Computed values

Compound, System, Functional, Mean static permittivity (at fixed strain), Static permittivity along the long axis a (at fixed strain), Static permittivity along b (at fixed strain), Static permittivity along the polar axis c (at fixed strain)
"Y,Gd-codoped polar orthorhombic (Pca2_1) HfO₂ with Y on 6.25% and Gd on 6.25% of the cation sites and compensating vacancies on 3.12% of the O sites", "stress-free, one quasi-random Hf28Y2Gd2O62 cell", LDA, 22.8, 19.9, 22.9, 25.7